Calculated properties

## Al(CH3)2Cl* fragmentation step giving Al(CH3)Cl* + CH3* on an Mo(111) slab
harmonic transition-state theory on RPBE//rev-vdW-DF2 results
log10 of the forward rate constant in s⁻¹ at 200 °C: 6.4
log10 of the forward rate constant in s⁻¹ at 300 °C: 7.4
log10 of the forward rate constant in s⁻¹ at 400 °C: 8.1
log10(k_rev/s⁻¹) at 300 °C, per site at unit coverages: 8.1
reactive sticking coefficient at 300 °C (log10): 0.0